Computed values

cobalt monosilicide (P213, cubic) (B20 structure, relaxed shear on (001) along [010]) was studied in r²SCAN, where its strain energy at 16.4% shear strain equals 105.8 meV atom⁻¹, its strain energy at 17.5% shear strain equals 117.7 meV atom⁻¹ and its strain energy at 21% shear strain equals 152.5 meV atom⁻¹.
platinum dialuminide (Fm-3m, cubic) (CaF2 prototype, tensile axis ∥ [210], all other σij = 0) was studied in r²SCAN, where its E_strain at tensile strain ε = 1% equals 0.6 meV atom⁻¹, its E_strain at tensile strain ε = 2.5% equals 3.8 meV atom⁻¹, its E_strain at tensile strain ε = 5% equals 15.2 meV atom⁻¹ and its E_strain at tensile strain ε = 7.5% equals 33.8 meV atom⁻¹.
WC (P-6m2) (WC-type structure, in biaxial tension in (10-10), equal strains in the plane, free along its normal) was studied in r²SCAN, where its elastic strain energy per atom under a biaxial strain of 0.8% equals 3.8 meV atom⁻¹, its elastic strain energy per atom under a biaxial strain of 2% equals 23.0 meV atom⁻¹, its elastic strain energy per atom under a biaxial strain of 4% equals 88.1 meV atom⁻¹, its elastic strain energy per atom under a biaxial strain of 6% equals 189.3 meV atom⁻¹, its elastic strain energy per atom under a biaxial strain of 8% equals 320.7 meV atom⁻¹ and its elastic strain energy per atom under a biaxial strain of 10% equals 476.5 meV atom⁻¹.
Within r²SCAN, Ni2Al3 (P-3m1) (D513 structure, in shear on (11-20) along [0001], other stresses relaxed) (remark: the indices depend on the axes' setting, which may be turned 180° about c from the usual one) is found to have a strain energy at 1.4% shear strain of 0.9 meV atom⁻¹, a strain energy at 3.5% shear strain of 5.3 meV atom⁻¹, a strain energy at 7% shear strain of 20.8 meV atom⁻¹, a strain energy at 10.5% shear strain of 45.6 meV atom⁻¹, a strain energy at 14% shear strain of 78.6 meV atom⁻¹ and a strain energy at 17.5% shear strain of 118.1 meV atom⁻¹.
germanium monotelluride (R3m, rhombohedral) (polar rhombohedral phase, tension in the [10-11] direction, other stresses zero) was studied in r²SCAN, where its E_strain at tensile strain ε = 1% equals 0.3 meV atom⁻¹, its E_strain at tensile strain ε = 2.5% equals 1.5 meV atom⁻¹, its E_strain at tensile strain ε = 5% equals 5.2 meV atom⁻¹, its E_strain at tensile strain ε = 7.5% equals 10.3 meV atom⁻¹, its E_strain at tensile strain ε = 10% equals 16.3 meV atom⁻¹ and its E_strain at tensile strain ε = 12.5% equals 22.9 meV atom⁻¹.
Within r²SCAN, ruthenium metal (P63/mmc, hexagonal) (shear plane (0001), shear direction [2-1-10], remaining stresses zero) (remark: past the first instability in r2SCAN) is found to have a strain energy at 21% shear strain of 250.7 meV atom⁻¹.
vanadium trialuminide (I4/mmm, tetragonal) (tI8 D0₂₂, stretched along [100] under uniaxial stress) was studied in r²SCAN (remark: run without spin, though a magnetic state lies lower at the highest stress; past the first instability in r2SCAN), where its E_strain at tensile strain ε = 13.8% equals 147.3 meV atom⁻¹, its E_strain at tensile strain ε = 15% equals 170.5 meV atom⁻¹, its E_strain at tensile strain ε = 15.6% equals 181.8 meV atom⁻¹, its E_strain at tensile strain ε = 16.2% equals 192.4 meV atom⁻¹ and its E_strain at tensile strain ε = 17.5% equals 188.7 meV atom⁻¹.
Within r²SCAN, an ordered alloy with Mn on 1 of 8 Ga sites in GaAs (F-43m) (neutral Ga7MnAs8 cell of symmetry F-43m, in tension along [111], other stresses relaxed) is found to have an E_strain at tensile strain ε = 1% of 0.9 meV atom⁻¹, an E_strain at tensile strain ε = 2.5% of 4.9 meV atom⁻¹, an E_strain at tensile strain ε = 5% of 19.0 meV atom⁻¹, an E_strain at tensile strain ε = 7.5% of 41.6 meV atom⁻¹, an E_strain at tensile strain ε = 10% of 71.9 meV atom⁻¹ and an E_strain at tensile strain ε = 12.5% of 108.6 meV atom⁻¹.
Within r²SCAN, metallic rhodium (Fm-3m, cubic) (under uniaxial tension along [211], all other stress components relaxed) (remark: run without spin, though a magnetic state lies lower at the highest stress; past the first instability in r2SCAN) is found to have an E_strain at tensile strain ε = 10% of 135.9 meV atom⁻¹, an E_strain at tensile strain ε = 12.5% of 193.7 meV atom⁻¹, an E_strain at tensile strain ε = 15% of 253.2 meV atom⁻¹ and an E_strain at tensile strain ε = 17.5% of 311.2 meV atom⁻¹.
Within r²SCAN, NbP (I41md) (NbAs-type structure, in tension along [001], other stresses relaxed) is found to have an E_strain at tensile strain ε = 30% of 624.6 meV atom⁻¹, an E_strain at tensile strain ε = 32.5% of 705.3 meV atom⁻¹, an E_strain at tensile strain ε = 35% of 785.6 meV atom⁻¹ and an E_strain at tensile strain ε = 37.5% of 864.4 meV atom⁻¹.
platinum (Fm-3m, cubic) (shear plane (110), shear direction [1-10], remaining stresses zero) was studied in r²SCAN (remark: a lower, probably false magnetic state was set aside; past the first instability in r2SCAN), where its strain energy at 21% shear strain equals 54.3 meV atom⁻¹, its strain energy at 22.8% shear strain equals 61.5 meV atom⁻¹ and its strain energy at 24.5% shear strain equals 68.5 meV atom⁻¹.
Within r²SCAN, silicon carbide (F-43m, cubic) ([100] compression with full transverse and shear relaxation) is found to have a deformation energy (12% compressive strain) of 145.5 meV atom⁻¹, a deformation energy (14% compressive strain) of 194.0 meV atom⁻¹, a deformation energy (16% compressive strain) of 248.5 meV atom⁻¹, a deformation energy (18% compressive strain) of 308.8 meV atom⁻¹, a deformation energy (20% compressive strain) of 375.1 meV atom⁻¹ and a deformation energy (22% compressive strain) of 447.6 meV atom⁻¹.
Al3 Ir1 (P63/mmc, hexagonal) (structure type Na3As, shear plane (01-10), shear direction [2-1-10], other σij = 0) was studied in r²SCAN, where its strain energy at 21% shear strain equals 109.2 meV atom⁻¹ and its strain energy at 21.9% shear strain equals 118.4 meV atom⁻¹.
An ordered alloy with Ru on 1 of 16 Mo sites in molybdenum (Im-3m, cubic) (neutral Mo15Ru supercell, space group Pm-3m, uniaxial tension along [100], transverse stresses relaxed) was studied in r²SCAN, where its E_strain at tensile strain ε = 1% equals 1.8 meV atom⁻¹, its E_strain at tensile strain ε = 2.5% equals 11.1 meV atom⁻¹, its E_strain at tensile strain ε = 5% equals 42.1 meV atom⁻¹, its E_strain at tensile strain ε = 7.5% equals 88.5 meV atom⁻¹, its E_strain at tensile strain ε = 10% equals 145.6 meV atom⁻¹ and its E_strain at tensile strain ε = 11.2% equals 176.7 meV atom⁻¹.
cobalt (P63/mmc, hexagonal) (one-dimensional strain normal to (11-20), laterally clamped) was studied in GGA-PBEsol (remark: past the first instability in PBEsol), where its E_strain at tensile strain ε = 30% equals 480.9 meV atom⁻¹, its E_strain at tensile strain ε = 33% equals 544.1 meV atom⁻¹, its E_strain at tensile strain ε = 36% equals 607.9 meV atom⁻¹, its E_strain at tensile strain ε = 39% equals 672.2 meV atom⁻¹, its E_strain at tensile strain ε = 42% equals 737.2 meV atom⁻¹ and its E_strain at tensile strain ε = 45% equals 803.3 meV atom⁻¹.
Within r²SCAN, an ordered alloy with Al on 1 of 16 Ge sites in germanium (Fd-3m, cubic) (F-43m Ge15Al cell, zero net charge, [111] tensile loading, transverse and shear stresses relaxed) is found to have an E_strain at tensile strain ε = 15% of 171.3 meV atom⁻¹, an E_strain at tensile strain ε = 17.5% of 221.9 meV atom⁻¹, an E_strain at tensile strain ε = 18.6% of 244.5 meV atom⁻¹, an E_strain at tensile strain ε = 20% of 273.4 meV atom⁻¹ and an E_strain at tensile strain ε = 22.5% of 323.1 meV atom⁻¹.